Relaxed structures from a DFT study of these cases:
- Si2Cl6 adsorbed on a full inhibitor layer of aniline (bound by aniline → C6H6N* + ½ H2; 4.5 per nm²) on bare TiN(100)
- the reaction Si2Cl6 → Si(SiCl3)Cl2* + Cl* at a full inhibitor layer of aniline (bound by aniline → C6H6N* + ½ H2; 4.5 per nm²) on bare TiN(100)
- the reaction [C6H6N]* + Si2Cl6 → Cl* + [C6H6N]Si(SiCl3)Cl2 at a full inhibitor layer of aniline (bound by aniline → C6H6N* + ½ H2; 4.5 per nm²) on bare TiN(100)
- the reaction Si2Cl6 → SiCl3* + SiCl3* at a full inhibitor layer of aniline (bound by aniline → C6H6N* + ½ H2; 4.5 per nm²) on bare TiN(100)
- Si2Cl6 adsorbed on a full inhibitor layer of aniline (bound by aniline → C6H6N* + ½ H2; 4.5 per nm²), less one molecule per cell, on bare TiN(100)
- the reaction Si2Cl6 → Si(SiCl3)Cl2* + Cl* at a full inhibitor layer of aniline (bound by aniline → C6H6N* + ½ H2; 4.5 per nm²), less one molecule per cell, on bare TiN(100)
- the reaction [C6H5N]H* + Si2Cl6 → [C6H5N]Si(SiCl3)Cl2* + HCl at a full inhibitor layer of aniline (bound by aniline → C6H6N* + ½ H2; 4.5 per nm²), less one molecule per cell, on bare TiN(100)

They can include metastable forms and reference structures, such as a clean host or a free molecule. Learned potentials proposed many of the starting structures, and made any amorphous part.

A slab (C48Cl6H48N88Si2Ti80), relaxed in r2SCAN+rVV10 with the first 80 atoms held:
272
Lattice="13.3585 0 0 0 13.3585 0 0 0 30" pbc="T T F"
N 0 0 6
N 6.679 0 6
Ti 4.676 0.668 6
Ti 11.355 0.668 6
N 2.672 1.336 6
N 9.351 1.336 6
Ti 0.668 2.004 6
Ti 7.347 2.004 6
N 5.343 2.672 6
N 12.023 2.672 6
Ti 3.34 3.34 6
Ti 10.019 3.34 6
N 1.336 4.008 6
N 8.015 4.008 6
Ti 6.011 4.676 6
Ti 12.691 4.676 6
N 4.008 5.343 6
N 10.687 5.343 6
Ti 2.004 6.011 6
Ti 8.683 6.011 6
N 0 6.679 6
N 6.679 6.679 6
Ti 4.676 7.347 6
Ti 11.355 7.347 6
N 2.672 8.015 6
N 9.351 8.015 6
Ti 0.668 8.683 6
Ti 7.347 8.683 6
N 5.343 9.351 6
N 12.023 9.351 6
Ti 3.34 10.019 6
Ti 10.019 10.019 6
N 1.336 10.687 6
N 8.015 10.687 6
Ti 6.011 11.355 6
Ti 12.691 11.355 6
N 4.008 12.023 6
N 10.687 12.023 6
Ti 2.004 12.691 6
Ti 8.683 12.691 6
Ti 0 0 8.112
Ti 6.679 0 8.112
N 4.676 0.668 8.112
N 11.355 0.668 8.112
Ti 2.672 1.336 8.112
Ti 9.351 1.336 8.112
N 0.668 2.004 8.112
N 7.347 2.004 8.112
Ti 5.343 2.672 8.112
Ti 12.023 2.672 8.112
N 3.34 3.34 8.112
N 10.019 3.34 8.112
Ti 1.336 4.008 8.112
Ti 8.015 4.008 8.112
N 6.011 4.676 8.112
N 12.691 4.676 8.112
Ti 4.008 5.343 8.112
Ti 10.687 5.343 8.112
N 2.004 6.011 8.112
N 8.683 6.011 8.112
Ti 0 6.679 8.112
Ti 6.679 6.679 8.112
N 4.676 7.347 8.112
N 11.355 7.347 8.112
Ti 2.672 8.015 8.112
Ti 9.351 8.015 8.112
N 0.668 8.683 8.112
N 7.347 8.683 8.112
Ti 5.343 9.351 8.112
Ti 12.023 9.351 8.112
N 3.34 10.019 8.112
N 10.019 10.019 8.112
Ti 1.336 10.687 8.112
Ti 8.015 10.687 8.112
N 6.011 11.355 8.112
N 12.691 11.355 8.112
Ti 4.008 12.023 8.112
Ti 10.687 12.023 8.112
N 2.004 12.691 8.112
N 8.683 12.691 8.112
N 13.355 0.004 10.238
Ti 11.346 0.631 10.21
Ti 4.679 0.663 10.208
N 2.676 1.34 10.247
N 9.347 1.331 10.227
Ti 7.347 2.008 10.229
N 5.345 2.684 10.246
N 12.018 2.672 10.246
Ti 3.338 3.381 10.238
Ti 10.014 3.353 10.213
Ti 6.031 4.702 10.247
Ti 12.72 4.696 10.239
N 10.679 5.35 10.244
Ti 1.982 6.002 10.244
Ti 8.628 5.998 10.227
Ti 4.698 7.29 10.223
Ti 11.38 7.332 10.221
N 2.682 8.009 10.231
N 9.36 8.017 10.245
Ti 0.665 8.672 10.217
Ti 7.35 8.681 10.231
N 12.013 9.349 10.241
N 5.338 9.351 10.242
Ti 3.311 10.03 10.212
Ti 10.001 10.069 10.225
N 1.334 10.675 10.239
Ti 12.71 11.344 10.22
Ti 6.064 11.378 10.223
N 4.017 12.017 10.233
Ti 1.982 12.677 10.21
Ti 8.667 12.669 10.237
N 6.685 0.008 10.251
Ti 0.668 2.005 10.296
N 1.336 3.999 10.271
N 8.008 4.005 10.255
N 4.007 5.341 10.265
N 0.001 6.684 10.256
N 6.677 6.686 10.273
N 8.019 10.681 10.258
N 10.686 12.018 10.253
N 11.332 0.666 12.244
Ti 9.332 1.332 12.208
Ti 5.361 2.682 12.232
Ti 10.69 5.356 12.232
Ti 2.661 8.007 12.209
Ti 9.351 8.017 12.224
Ti 5.347 9.36 12.211
Ti 12.037 9.364 12.233
Ti 3.993 12.014 12.22
N 4.678 0.659 12.267
Ti 2.767 1.309 12.31
N 7.345 2.013 12.334
Ti 11.937 2.692 12.303
N 3.365 3.329 12.344
N 10.009 3.335 12.286
Ti 1.343 4.07 12.349
N 1.989 6.028 12.316
N 8.69 6.021 12.337
N 4.645 7.362 12.317
N 11.329 7.352 12.333
N 0.678 8.681 12.314
N 7.352 8.694 12.294
N 3.355 10.011 12.329
N 10.046 10.017 12.341
N 12.708 11.325 12.313
N 2 12.668 12.258
N 8.688 12.696 12.316
Ti 13.336 13.26 12.267
N 6.014 4.69 12.375
N 12.675 4.702 12.362
N 6.006 11.356 12.352
N 0.669 1.987 12.468
Ti 1.385 10.671 12.544
Ti 8.048 10.686 12.548
Ti 6.625 13.34 12.536
Ti 8.066 4.012 12.559
Ti 4.013 5.328 12.576
Ti 6.653 6.679 12.621
Ti 13.324 6.709 12.612
Ti 10.708 12.044 12.58
H 8.795 1.425 14.344
Si 0.565 1.564 14.276
H 6.952 8.108 14.412
N 6.489 0.179 14.477
N 8.288 4.061 14.517
N 3.784 5.445 14.515
N 0.029 7.029 14.543
N 6.659 7.137 14.523
H 9.224 8.173 14.452
H 3.136 8.711 14.497
N 8.149 10.66 14.5
N 1.429 10.803 14.484
N 11.076 12.441 14.458
H 11.071 0.092 14.595
Cl 2.831 0.9 14.73
H 6.914 1.078 14.697
Cl 11.729 2.402 14.726
H 3.341 6.352 14.661
H 0.598 7.855 14.727
H 11.477 9.834 14.807
H 5.201 11.196 14.787
H 0.871 11.601 14.79
H 7.785 11.555 14.83
Cl 1.177 3.562 14.882
H 8.159 5.008 14.869
H 11.704 4.985 14.878
H 4.897 3.061 15.072
C 8.845 1.838 15.347
C 9.148 8.638 15.434
C 2.78 9.034 15.476
C 8.587 3.201 15.554
C 8.622 9.933 15.569
C 1.956 10.17 15.58
C 11.511 11.832 15.615
C 3.698 4.747 15.694
C 12.961 6.495 15.746
C 11.678 10.443 15.686
C 5.368 11.754 15.705
C 6.016 12.995 15.655
C 12.073 5.417 15.802
C 4.316 3.503 15.88
H 6.39 4.832 15.888
C 6.409 6.973 15.879
H 6.317 9.09 16.232
H 9.293 13.28 16.164
C 9.123 0.967 16.384
H 9.909 6.877 16.384
C 6.323 5.723 16.492
H 3.901 7.541 16.511
C 9.517 7.877 16.53
H 2.351 6.16 16.584
C 3.233 8.381 16.61
H 11.682 0.309 16.74
C 6.286 8.111 16.692
H 6.677 1.296 16.848
C 2.927 5.263 16.752
C 11.758 12.587 16.779
C 6.213 0.32 16.869
C 8.654 3.647 16.889
H 0.761 7.856 16.941
H 12.045 8.759 16.927
C 11.973 9.833 16.886
H 4.479 10.268 16.934
C 8.544 10.455 16.878
C 1.67 10.645 16.872
C 4.967 11.226 16.918
H 11.105 3.963 17.03
C 11.74 4.837 17.015
C 0.089 7.008 16.962
H 8.133 11.45 17.02
H 1.086 11.553 16.973
C 4.179 2.834 17.081
H 8.509 4.699 17.096
H 4.611 1.854 17.198
C 9.162 1.426 17.692
C 9.408 8.403 17.81
C 8.925 2.775 17.931
C 6.157 5.617 17.866
C 2.869 8.815 17.881
C 2.844 4.625 17.966
C 8.936 9.704 17.969
C 2.098 9.967 17.998
C 12.03 11.96 17.986
C 3.479 3.396 18.145
C 6.129 8.004 18.06
C 12.121 10.578 18.05
C 5.188 11.898 18.113
C 5.813 13.137 18.079
C 12.235 5.347 18.211
C 13.083 6.45 18.174
H 6.093 4.631 18.31
H 9.378 0.743 18.504
C 6.066 6.751 18.662
H 9.7 7.81 18.667
H 6.052 8.908 18.653
H 2.252 5.057 18.764
H 3.221 8.28 18.754
H 8.977 3.164 18.942
H 12.181 12.565 18.87
H 5.978 0.34 18.992
Si 0.683 2.274 18.963
H 8.86 10.136 18.961
H 12.321 10.079 18.991
H 1.833 10.356 18.975
Cl 1.628 0.378 19.08
H 3.448 2.887 19.099
H 0.121 6.869 19.092
H 4.854 11.469 19.05
H 11.971 4.881 19.153
Cl 11.999 1.843 19.347
H 5.942 6.659 19.734
Cl 1.222 3.213 20.783

A slab (C48Cl6H48N88Si2Ti80, net moment 1 μB), relaxed in r2SCAN+rVV10 with the first 80 atoms held:
272
Lattice="13.3585 0 0 0 13.3585 0 0 0 30" pbc="T T F"
N 0 0 6
N 6.679 0 6
Ti 4.676 0.668 6
Ti 11.355 0.668 6
N 2.672 1.336 6
N 9.351 1.336 6
Ti 0.668 2.004 6
Ti 7.347 2.004 6
N 5.343 2.672 6
N 12.023 2.672 6
Ti 3.34 3.34 6
Ti 10.019 3.34 6
N 1.336 4.008 6
N 8.015 4.008 6
Ti 6.011 4.676 6
Ti 12.691 4.676 6
N 4.008 5.343 6
N 10.687 5.343 6
Ti 2.004 6.011 6
Ti 8.683 6.011 6
N 0 6.679 6
N 6.679 6.679 6
Ti 4.676 7.347 6
Ti 11.355 7.347 6
N 2.672 8.015 6
N 9.351 8.015 6
Ti 0.668 8.683 6
Ti 7.347 8.683 6
N 5.343 9.351 6
N 12.023 9.351 6
Ti 3.34 10.019 6
Ti 10.019 10.019 6
N 1.336 10.687 6
N 8.015 10.687 6
Ti 6.011 11.355 6
Ti 12.691 11.355 6
N 4.008 12.023 6
N 10.687 12.023 6
Ti 2.004 12.691 6
Ti 8.683 12.691 6
Ti 0 0 8.112
Ti 6.679 0 8.112
N 4.676 0.668 8.112
N 11.355 0.668 8.112
Ti 2.672 1.336 8.112
Ti 9.351 1.336 8.112
N 0.668 2.004 8.112
N 7.347 2.004 8.112
Ti 5.343 2.672 8.112
Ti 12.023 2.672 8.112
N 3.34 3.34 8.112
N 10.019 3.34 8.112
Ti 1.336 4.008 8.112
Ti 8.015 4.008 8.112
N 6.011 4.676 8.112
N 12.691 4.676 8.112
Ti 4.008 5.343 8.112
Ti 10.687 5.343 8.112
N 2.004 6.011 8.112
N 8.683 6.011 8.112
Ti 0 6.679 8.112
Ti 6.679 6.679 8.112
N 4.676 7.347 8.112
N 11.355 7.347 8.112
Ti 2.672 8.015 8.112
Ti 9.351 8.015 8.112
N 0.668 8.683 8.112
N 7.347 8.683 8.112
Ti 5.343 9.351 8.112
Ti 12.023 9.351 8.112
N 3.34 10.019 8.112
N 10.019 10.019 8.112
Ti 1.336 10.687 8.112
Ti 8.015 10.687 8.112
N 6.011 11.355 8.112
N 12.691 11.355 8.112
Ti 4.008 12.023 8.112
Ti 10.687 12.023 8.112
N 2.004 12.691 8.112
N 8.683 12.691 8.112
N 13.355 0.003 10.236
Ti 11.346 0.631 10.211
Ti 4.678 0.663 10.207
N 2.676 1.341 10.247
N 9.347 1.33 10.227
Ti 7.347 2.008 10.23
N 5.345 2.684 10.245
N 12.018 2.672 10.246
Ti 3.339 3.381 10.24
Ti 10.013 3.353 10.212
Ti 6.03 4.703 10.247
Ti 12.719 4.695 10.239
N 10.678 5.35 10.243
Ti 1.983 6.001 10.242
Ti 8.628 5.998 10.227
Ti 4.698 7.289 10.224
Ti 11.378 7.332 10.219
N 2.682 8.009 10.23
N 9.359 8.017 10.244
Ti 0.666 8.672 10.215
Ti 7.349 8.681 10.232
N 12.013 9.349 10.24
N 5.338 9.351 10.241
Ti 3.313 10.03 10.212
Ti 10 10.069 10.225
N 1.335 10.676 10.239
Ti 12.71 11.345 10.219
Ti 6.064 11.378 10.224
N 4.017 12.018 10.232
Ti 1.983 12.678 10.21
Ti 8.667 12.669 10.235
N 6.684 0.008 10.252
Ti 0.667 2.005 10.297
N 1.335 3.998 10.27
N 8.008 4.006 10.256
N 4.007 5.341 10.267
N 0.001 6.683 10.257
N 6.677 6.686 10.274
N 8.018 10.681 10.258
N 10.686 12.018 10.254
N 11.332 0.666 12.245
Ti 9.331 1.331 12.207
Ti 5.363 2.683 12.231
Ti 10.691 5.357 12.231
Ti 2.664 8.006 12.207
Ti 9.35 8.017 12.223
Ti 5.348 9.363 12.211
Ti 12.037 9.363 12.23
Ti 3.992 12.015 12.219
N 4.678 0.659 12.265
Ti 2.768 1.31 12.309
N 7.345 2.014 12.336
Ti 11.935 2.693 12.301
N 3.364 3.33 12.349
N 10.008 3.335 12.287
Ti 1.341 4.072 12.343
N 1.992 6.024 12.315
N 8.69 6.021 12.337
N 4.644 7.36 12.32
N 11.329 7.352 12.333
N 0.68 8.683 12.305
N 7.352 8.695 12.295
N 3.355 10.012 12.33
N 10.046 10.017 12.344
N 12.707 11.324 12.313
N 2.001 12.669 12.26
N 8.688 12.697 12.317
Ti 13.335 13.258 12.264
N 6.012 4.691 12.38
N 12.675 4.702 12.363
N 6.005 11.356 12.355
N 0.669 1.987 12.473
Ti 1.386 10.669 12.533
Ti 8.049 10.688 12.545
Ti 6.624 13.34 12.529
Ti 8.068 4.011 12.556
Ti 4.009 5.323 12.584
Ti 6.651 6.676 12.614
Ti 13.325 6.711 12.591
Ti 10.708 12.039 12.575
Si 0.558 1.562 14.273
H 8.789 1.423 14.369
H 6.953 8.113 14.411
N 6.486 0.197 14.476
N 8.29 4.063 14.521
N 3.77 5.446 14.534
N 0.051 7.059 14.521
N 6.663 7.141 14.521
H 9.237 8.2 14.467
H 3.161 8.738 14.488
N 8.143 10.676 14.501
N 1.415 10.799 14.479
N 11.073 12.434 14.458
H 11.068 0.087 14.582
Cl 2.841 0.906 14.734
H 6.901 1.103 14.687
Cl 11.719 2.421 14.729
H 3.336 6.359 14.663
H 0.621 7.886 14.694
H 5.214 11.21 14.803
H 0.841 11.584 14.786
H 7.781 11.574 14.822
Cl 1.169 3.559 14.899
H 8.165 5.013 14.865
H 11.728 5.017 14.873
H 11.482 9.825 14.868
H 4.836 3.048 15.135
C 8.845 1.846 15.368
C 9.148 8.664 15.448
C 2.799 9.052 15.467
C 8.592 3.212 15.563
C 8.614 9.957 15.575
C 1.953 10.173 15.572
C 11.51 11.845 15.623
C 3.671 4.769 15.722
C 12.972 6.548 15.725
C 11.673 10.458 15.731
C 5.375 11.776 15.717
C 6.012 13.023 15.657
C 12.079 5.474 15.792
C 4.275 3.521 15.938
H 6.382 4.833 15.877
C 6.415 6.974 15.875
H 6.329 9.09 16.238
H 9.294 13.296 16.201
C 9.127 0.985 16.412
H 9.913 6.912 16.409
C 6.324 5.722 16.486
H 3.936 7.57 16.496
C 9.515 7.911 16.55
H 2.338 6.211 16.588
C 3.257 8.401 16.599
H 11.7 0.348 16.688
C 6.297 8.109 16.695
H 6.654 1.341 16.837
C 2.909 5.315 16.773
C 11.767 12.629 16.765
C 6.198 0.36 16.866
C 8.668 3.67 16.894
C 0.085 7.085 16.937
H 0.76 7.928 16.907
C 8.526 10.484 16.882
C 1.655 10.636 16.867
C 4.98 11.251 16.934
H 11.075 4.064 17.031
C 11.719 4.93 17.012
H 12.023 8.809 17.021
C 11.958 9.881 16.951
H 4.502 10.288 16.957
H 1.047 11.527 16.966
H 8.11 11.478 17.018
H 8.525 4.724 17.091
C 4.152 2.889 17.158
H 4.585 1.911 17.296
C 9.179 1.456 17.717
C 9.397 8.441 17.827
C 8.945 2.808 17.943
C 6.165 5.613 17.86
C 2.886 8.824 17.872
C 2.848 4.722 18.011
C 8.916 9.74 17.978
C 2.095 9.962 17.992
C 12.035 12.036 17.99
C 6.145 7.998 18.062
C 12.109 10.656 18.096
C 5.197 11.933 18.125
C 5.807 13.18 18.079
C 3.476 3.491 18.22
C 12.19 5.47 18.205
C 13.052 6.56 18.156
H 6.104 4.625 18.301
H 9.396 0.779 18.534
C 6.082 6.744 18.662
H 9.687 7.852 18.688
H 3.246 8.291 18.743
H 6.071 8.901 18.658
Cl 1.848 0.421 18.817
Cl 12.282 2.012 18.833
H 2.283 5.196 18.806
Si 0.978 2.296 18.915
H 9 3.21 18.95
H 12.192 12.664 18.858
H 5.97 0.39 18.989
H 8.832 10.175 18.967
H 1.817 10.338 18.97
H 0.074 7.004 19.07
H 12.3 10.181 19.051
H 4.875 11.503 19.066
H 3.526 3.047 19.208
H 11.9 5.034 19.154
H 5.965 6.648 19.734
Cl 1.299 3.038 20.827

A slab (C48Cl6H48N88Si2Ti80), relaxed in r2SCAN+rVV10 with the first 80 atoms held:
272
Lattice="13.3585 0 0 0 13.3585 0 0 0 30" pbc="T T F"
N 0 0 6
N 6.679 0 6
Ti 4.676 0.668 6
Ti 11.355 0.668 6
N 2.672 1.336 6
N 9.351 1.336 6
Ti 0.668 2.004 6
Ti 7.347 2.004 6
N 5.343 2.672 6
N 12.023 2.672 6
Ti 3.34 3.34 6
Ti 10.019 3.34 6
N 1.336 4.008 6
N 8.015 4.008 6
Ti 6.011 4.676 6
Ti 12.691 4.676 6
N 4.008 5.343 6
N 10.687 5.343 6
Ti 2.004 6.011 6
Ti 8.683 6.011 6
N 0 6.679 6
N 6.679 6.679 6
Ti 4.676 7.347 6
Ti 11.355 7.347 6
N 2.672 8.015 6
N 9.351 8.015 6
Ti 0.668 8.683 6
Ti 7.347 8.683 6
N 5.343 9.351 6
N 12.023 9.351 6
Ti 3.34 10.019 6
Ti 10.019 10.019 6
N 1.336 10.687 6
N 8.015 10.687 6
Ti 6.011 11.355 6
Ti 12.691 11.355 6
N 4.008 12.023 6
N 10.687 12.023 6
Ti 2.004 12.691 6
Ti 8.683 12.691 6
Ti 0 0 8.112
Ti 6.679 0 8.112
N 4.676 0.668 8.112
N 11.355 0.668 8.112
Ti 2.672 1.336 8.112
Ti 9.351 1.336 8.112
N 0.668 2.004 8.112
N 7.347 2.004 8.112
Ti 5.343 2.672 8.112
Ti 12.023 2.672 8.112
N 3.34 3.34 8.112
N 10.019 3.34 8.112
Ti 1.336 4.008 8.112
Ti 8.015 4.008 8.112
N 6.011 4.676 8.112
N 12.691 4.676 8.112
Ti 4.008 5.343 8.112
Ti 10.687 5.343 8.112
N 2.004 6.011 8.112
N 8.683 6.011 8.112
Ti 0 6.679 8.112
Ti 6.679 6.679 8.112
N 4.676 7.347 8.112
N 11.355 7.347 8.112
Ti 2.672 8.015 8.112
Ti 9.351 8.015 8.112
N 0.668 8.683 8.112
N 7.347 8.683 8.112
Ti 5.343 9.351 8.112
Ti 12.023 9.351 8.112
N 3.34 10.019 8.112
N 10.019 10.019 8.112
Ti 1.336 10.687 8.112
Ti 8.015 10.687 8.112
N 6.011 11.355 8.112
N 12.691 11.355 8.112
Ti 4.008 12.023 8.112
Ti 10.687 12.023 8.112
N 2.004 12.691 8.112
N 8.683 12.691 8.112
Ti 4.7 0.65 10.219
Ti 11.385 0.672 10.226
N 2.669 1.331 10.242
N 9.357 1.328 10.241
Ti 0.634 1.984 10.233
Ti 7.348 2.014 10.229
N 5.343 2.678 10.236
Ti 3.335 3.346 10.227
Ti 10.017 3.346 10.227
N 1.333 3.999 10.242
Ti 6.054 4.691 10.227
Ti 12.701 4.674 10.243
N 4.006 5.344 10.243
N 10.68 5.345 10.249
Ti 1.96 6.025 10.225
Ti 8.642 5.997 10.228
Ti 4.707 7.329 10.214
Ti 11.386 7.328 10.222
N 2.681 8.012 10.233
N 9.358 8.005 10.242
Ti 0.67 8.685 10.223
Ti 7.352 8.685 10.233
N 5.34 9.358 10.24
N 12.017 9.358 10.24
Ti 3.312 10.031 10.219
Ti 9.99 10.03 10.224
Ti 6.056 11.368 10.229
Ti 12.735 11.367 10.228
N 4.008 12.022 10.25
Ti 1.966 12.685 10.221
Ti 8.642 12.679 10.221
N 6.678 0.01 10.257
N 12.017 2.677 10.27
N 8.023 4.002 10.256
N 6.682 6.687 10.26
N 13.355 6.68 10.26
N 1.341 10.681 10.252
N 8.017 10.681 10.254
N 10.688 12.026 10.251
N 13.355 13.356 10.258
Ti 9.346 1.341 12.224
Ti 2.663 1.351 12.231
Ti 5.345 2.672 12.22
Ti 4.007 5.344 12.224
Ti 10.692 5.343 12.244
Ti 2.667 8.004 12.221
Ti 9.346 8.024 12.227
Ti 5.35 9.345 12.22
Ti 12.032 9.343 12.222
Ti 4.003 12.027 12.24
Ti 10.675 12.016 12.235
N 4.64 0.674 12.321
N 11.329 0.651 12.319
N 0.679 1.993 12.333
N 7.354 2.014 12.327
N 3.351 3.34 12.335
N 10.024 3.333 12.309
Ti 1.336 4.022 12.252
N 12.696 4.699 12.35
N 8.692 6.014 12.335
N 4.648 7.347 12.32
N 11.327 7.346 12.328
N 0.679 8.686 12.311
N 7.35 8.688 12.339
N 3.368 10.005 12.328
N 10.037 10.009 12.345
N 12.688 11.344 12.327
N 6 11.362 12.336
N 2.021 12.689 12.323
N 8.692 12.699 12.324
N 6.005 4.681 12.351
N 2.013 6.008 12.358
Ti 6.648 0.001 12.507
Ti 12.028 2.653 12.454
Ti 6.652 6.667 12.535
Ti 1.387 10.663 12.532
Ti 8.04 10.69 12.537
Ti 13.345 13.311 12.537
Ti 8.046 4 12.57
Ti 13.331 6.696 12.57
H 2.472 4.277 14.363
N 6.538 0.235 14.466
H 9.375 1.643 14.486
H 3.281 1.902 14.53
N 8.122 4.022 14.529
N 6.572 6.87 14.5
N 13.253 7.082 14.504
H 2.902 8.399 14.48
H 9.271 8.433 14.534
N 1.486 10.694 14.487
N 8.064 10.823 14.49
N 13.264 13.299 14.501
H 11.92 10.975 14.552
H 7.08 1.054 14.737
H 11.602 5.024 14.749
H 7.087 7.715 14.743
H 0.522 7.852 14.724
H 5.217 11.279 14.673
H 0.299 0.837 14.79
Cl 12.054 2.674 14.759
H 5.254 4.544 14.766
H 7.79 4.933 14.845
H 1.097 11.593 14.778
H 7.715 11.745 14.756
C 2.218 3.664 15.223
C 2.656 2.344 15.306
C 9.004 1.95 15.461
C 2.531 8.719 15.453
C 8.952 8.807 15.506
C 11.93 11.509 15.496
C 8.391 3.206 15.605
C 11.701 5.62 15.647
C 5.968 6.383 15.638
C 12.545 6.737 15.631
C 1.834 9.938 15.572
C 8.342 10.07 15.597
C 5.151 11.913 15.553
C 12.59 12.751 15.574
C 5.813 13.156 15.552
C 5.303 5.142 15.672
H 1.27 5.313 16.204
C 1.578 4.276 16.28
H 9.75 0.168 16.381
H 3.367 7.004 16.42
C 9.263 1.124 16.542
C 2.41 1.624 16.468
H 9.694 7.08 16.51
H 10.939 9.934 16.546
H 2.734 0.593 16.554
C 2.841 7.941 16.558
C 9.23 8.048 16.629
C 11.397 10.91 16.628
C 5.785 0.56 16.738
H 4.136 10.434 16.711
C 4.567 11.425 16.713
C 12.606 0.034 16.83
H 6.275 1.527 16.752
H 10.559 4.248 16.817
C 11.137 5.163 16.829
C 6.054 7.112 16.844
C 12.703 7.455 16.834
H 6.517 8.091 16.832
H 13.309 8.352 16.839
H 13.054 1.016 16.903
C 8.079 3.611 16.922
H 4.345 3.656 16.878
C 4.813 4.633 16.868
C 1.508 10.358 16.882
C 8.037 10.542 16.893
H 0.989 11.301 17.015
H 7.577 11.519 16.999
H 7.634 4.588 17.078
C 1.772 2.234 17.539
C 1.369 3.572 17.468
C 8.93 1.536 17.827
C 2.499 8.37 17.836
C 5.174 0.073 17.881
C 8.923 8.531 17.896
C 11.468 11.536 17.867
C 4.568 12.177 17.884
C 8.347 2.789 18.004
C 11.33 5.858 18.02
C 5.561 6.595 18.027
C 12.102 7.02 18.005
C 1.842 9.591 17.984
C 8.325 9.784 18.014
C 12.065 12.789 17.952
C 4.942 5.347 18.054
H 0.493 5.176 18.331
H 1.581 1.645 18.429
N 0.802 4.234 18.553
H 9.133 0.892 18.674
H 2.75 7.763 18.697
H 11.054 11.054 18.744
H 5.175 0.68 18.781
H 9.142 7.933 18.772
H 4.109 11.785 18.783
H 10.88 5.501 18.939
H 5.652 7.181 18.935
H 12.242 7.595 18.914
H 12.11 13.308 18.902
H 8.094 3.135 19
H 4.56 4.937 18.981
H 1.572 9.947 18.973
H 8.079 10.18 18.993
Cl 11.844 2.561 19.855
Si 0.23 3.622 20.035
Cl 1.484 0.261 20.719
Cl 3.658 2.766 20.771
Si 1.731 2.235 21.194
Cl 13.244 5.263 21.202
Cl 1.404 2.447 23.192
